First-principles data

DFT (r2SCAN) run on VMgF₆ [C2/m, no. 12], +2% biaxial (100) strain at constant perpendicular cell length finished: magnetic moment per atom = 0.12 μ_B/atom
DFT (LDA) run on Co₃Cr [Pmmm, no. 47] finished: magnetic moment per atom = 0.46 μ_B/atom
hybrid DFT (HSE06) run on Zn₂GeVAs₄ [I4̄2m, no. 121], at the lattice parameters of Zn₂GeSiAs₄ finished: magnetic moment per atom = 0.12 μ_B/atom
DFT (r2SCAN) run on VPSe [Immm, no. 71] finished: magnetic moment per atom = 0.26 μ_B/atom
DFT-PBEsol run on Co₁₀VTa₅ [Immm, no. 71], +3% biaxial (001) strain at constant perpendicular cell length finished: magnetic moment per atom = 0.14 μ_B/atom
hybrid DFT (HSE06) run on tetragonal spinel V₂ZnO₄ finished: magnetic moment per atom = 0.00 μ_B/atom
DFT (r2SCAN) run on Ta₂CrSe₄ [C2/m, no. 12], at the lattice parameters of HfTa₂Se₄ finished: magnetic moment per atom = 0.55 μ_B/atom
optPBE-vdW run on pyrochlore Ru₂Y₂O₇, biaxially strained by -3% in the (001) plane finished: magnetic moment per atom = 0.07 μ_B/atom
DFT-PBEsol run on FeTi2S4 [Fd-3m] (remark: not the ground state) finished: magnetic moment per atom = 0.32 μ_B/atom
rev-vdW-DF2 run on VZrS₂Se₂ [P3̄m1, no. 164], biaxially strained by -1% in the (0001) plane finished: magnetic moment per atom = 0.15 μ_B/atom
DFT-PBEsol run on Al₄Fe₅V [P4/mmm, no. 123] finished: magnetic moment per atom = 0.19 μ_B/atom
DFT-PBEsol run on GaMn₃ [Pmm2, no. 25], at 4 gigapascals (remark: doubtful) finished: magnetic moment per atom = 0.28 μ_B/atom [measured: GaMn3 (D022, I4/mmm) at ambient pressure: saturation moment per atom = 0.26 μB]
DFT (r2SCAN) run on Co₂Fe₃Ti₂ [Cm, no. 8] (remark: doubtful) finished: magnetic moment per atom = 1.22 μ_B/atom
DFT-PBEsol run on RuIr3Co4 [C2/m], spins 120° spiral (remark: doubtful) finished: magnetic moment per atom = 0.00 μ_B/atom
vdW-DF-cx run on zeta-Zn₁₃Mn finished: magnetic moment per atom = 0.08 μ_B/atom
WC run on Ni₄Ta [R3̄m, no. 166] finished: magnetic moment per atom = 0.31 μ_B/atom